r²SCAN+rVV10 run on O3-NaScO2 finished: volumetric mass density = 3.60 g cm⁻³, decomposition energy ΔEd (compound minus competing phases) = -199 meV/atom, cohesive energy (E_coh) = 5.92 eV atom⁻¹
DFT (r2SCAN) run on tetragonal YFe2Si2 (I4/mmm, no. 139), NSP calculation finished: volumetric mass density = 5.78 g cm⁻³, cohesive energy (E_coh) = 5.05 eV atom⁻¹, N(EF) = 0.699 per eV per atom
DFT (r2SCAN) run on monoclinic Ti2Nb2C3 (C2/m, no. 12) finished: volumetric mass density = 6.25 g cm⁻³, decomposition energy ΔEd (compound minus competing phases) = 11 meV/atom, cohesive energy (E_coh) = 7.25 eV atom⁻¹, N(EF) = 0.32 per eV per atom
DFT (r2SCAN) run on monoclinic sodium yttrium oxide (C2/c, no. 15) finished: volumetric mass density = 4.40 g cm⁻³, decomposition energy ΔEd (compound minus competing phases) = -126 meV/atom, cohesive energy (E_coh) = 5.77 eV atom⁻¹